GeSSe (space group Pc)
functional: HSE06+D3(BJ)
remark: doubtful: it includes the strain energy of another functional's geometry
E − E(I212121 ordering): 0.561 meV per atom